First-principles data

| crystal | case | functional | remark | nuclear quadrupole coupling constant C_Q of ¹⁷O [MHz] |
|---|---|---|---|---|
| amorphous InGaZnO4 of low density (5.53 g/cm³) | O atom (bonded to 1 In and 3 Zn at 1.92 to 2.29 Å), defect-free, quenched sample 3 | LAK on r2SCAN geometries | such values missed their lab check; a learned potential made the glass | -1.68 |